Calculated properties

At the transition-state theory on optB88-vdW//r2SCAN+rVV10 level, Mo(CO)6 adsorbed on a full inhibitor layer of C6H6 (bound by C6H6 → C6H5* + ½ H2; 2.6 per nm²), less one molecule per cell, on bare (110) face of molybdenum (1.54 nm² cell, gas at 10 Pa) (remark: not checked against measurements; the adsorbed molecule has taken so much charge that it has all but reacted; with estimated vibrations) shows a log10 of the equilibrium fractional coverage by the intact molecule at 250 °C, ignoring reactions of 0.0.
According to transition-state theory on rev-vdW-DF2//r2SCAN+rVV10, tetrakis(dimethylamido)hafnium adsorbed on a full inhibitor layer of acetic acid (bound by AcOH → C2H3O2* + H*; 3.2 per nm²) on clean C54-TiSi2(001) surface (1.57 nm² cell, gas at 10 Pa) (remark: not checked against measurements; the slab has a lower form; with estimated vibrations) has a log10 of the equilibrium fractional coverage by the intact molecule at 250 °C, ignoring reactions of -8.5.
According to transition-state theory on rev-vdW-DF2//r2SCAN+rVV10, tetrakis(dimethylamido)zirconium adsorbed on bare Cu(111) (0.88 nm² cell, gas at 10 Pa) (remark: this method missed its lab check on desorption; crowded by its periodic images) has a log10 of the equilibrium fractional coverage by the intact molecule at 250 °C, ignoring reactions of -5.3.
At the transition-state theory on optB88-vdW//r2SCAN+rVV10 level, tetrakis(dimethylamido)hafnium adsorbed on a full inhibitor layer of trichloro(propyl)silane (bound by Si(nPr)Cl3 → SiC3H7Cl* + 2 Cl*; 1.3 per nm²), less one molecule per cell, on bare (0001) face of ruthenium (1.57 nm² cell, gas at 10 Pa) (remark: not checked against measurements; the inhibitors move aside, over an unknown barrier; with estimated vibrations) shows a log10 of the equilibrium fractional coverage by the intact molecule at 250 °C, ignoring reactions of 0.0.
According to transition-state theory on r2SCAN+rVV10, H2 adsorbed on Cu2O(100) with 5.6 bridging OH per nm² (a model of copper's native oxide), carrying the product of Mo(CO)6 → Mo(CO)5* + CO (1.43 nm² cell, gas at 10 Pa) (remark: not checked against measurements) has a log10 of the equilibrium fractional coverage by the intact molecule at 250 °C, ignoring reactions of -6.8.
According to transition-state theory on optB88-vdW//r2SCAN+rVV10, bis(acetylacetonato)dioxomolybdenum adsorbed on a full inhibitor layer of acetic acid (bound by AcOH + NH2* → C2H3O2* + NH3; 4.3 per nm²), less one molecule per cell, on a-Si3N4 with 4.3 NH2/nm² and 4.3 NH/nm² (1.16 nm² cell, gas at 10 Pa) (remark: not checked against measurements; crowded by its periodic images; one patch of a glass that a learned potential made; the slab has a lower form; with estimated vibrations) has a log10 of the equilibrium fractional coverage by the intact molecule at 250 °C, ignoring reactions of -2.7.
According to transition-state theory on optB88-vdW//r2SCAN+rVV10, imidazole adsorbed on methylated a-SiO2 representing SiOCH, with surface densities of 2.8 nm⁻² for Si-CH3 and 1.4 nm⁻² for OH (1.45 nm² cell, gas at 10 Pa) (remark: not checked against measurements; one patch of a glass that a learned potential made; the slab may have a lower form) has a log10 of the equilibrium fractional coverage by the intact molecule at 250 °C, ignoring reactions of -2.4.
At the transition-state theory on ωB97M-V//r2SCAN+rVV10 level, tetrakis(dimethylamido)hafnium adsorbed on a full inhibitor layer of acetylacetone (enol) (bound by Hacac + OH* → C5H7O2* + H2O; 3.1 per nm²), less one molecule per cell, on a-Ta2O5 (4.7 OH/nm²) (1.27 nm² cell, gas at 10 Pa) (remark: not checked against measurements; one patch of a glass that a learned potential made; the slab has a lower form; with estimated vibrations) shows a log10 of the equilibrium fractional coverage by the intact molecule at 250 °C, ignoring reactions of -13.6.